Simulation summary

| Crystal | Symmetry | Method | Remark | Result |
|---|---|---|---|---|
| Ca2MgRhO6 | R-3 | DFT-HSE06 | not the ground state | computed E_g 0.63 eV |
| ZrPdCuIn | F-43m | WC | - | density of states within about 0.2 eV of the Fermi energy 0.396 states/eV per atom; Fermi velocity averaged over the Fermi surface 4.770 10⁵ m/s |